At the PET-OMat-S+D3(BJ) (machine-learned potential) level, orthorhombic Be2SnZn2S5 (Imm2) shows a softest optical mode frequency at q = 0 (negative if unstable) of 30.19 cm⁻¹.
According to PET-OMAD-S+D3(BJ) (machine-learned potential), YAgTiS4 (Imma) has a softest optical mode frequency at q = 0 (negative if unstable) of 33.27 cm⁻¹.